Simulation summary

At the r2SCAN molecular dynamics level, one impact of a neutral 25 eV Xe atom on F-terminated Si(100)-(2×1) (one F per dimer atom) (normal incidence, impact parameter 1.31 Å to Si (2.5 Å below the top) and 0.63 Å to another Si (3.9 Å below the top), slab at 0 K, depths below the host's highest atom, negative above it) (remark: one trajectory, not a mean) shows a depth of the projectile (at 67.5 fs) of -0.63 Å, a depth of the projectile (at 79.6 fs) of 0.02 Å, a depth of the projectile (at 96.1 fs) of 0.79 Å, a depth of the projectile (at 135.1 fs) of 1.97 Å, a depth of the projectile (at 297.1 fs) of 3.50 Å and a depth of the projectile (at 507.1 fs) of 2.41 Å.